Computed values

cubic SrPbTi2O6 [Fm-3m, No. 225] / r²SCAN / formation energy from the elements -3.03 eV per atom
trigonal Ti2W3CN4 [P3m1, No. 156] / GGA-PBEsol / a 2.866 Å / unit-cell parameter c 13.87 Å
rhombohedral SnSi3C2Ge2 [R3m, No. 160], Bi_Sn defect, 1 of 4 replaced / GGA-PBEsol / a 3.635 Å / unit-cell parameter c 36.15 Å / mean dopant–neighbour distance over the 3 closest atoms 2.333 Å / relative variation of the volume per atom 1.906 %
orthorhombic chromium tantalate [Cmmm, No. 65], Nb_Ta defect, 1 of 4 replaced / GGA-PBEsol / ΔE_sub 0.49 eV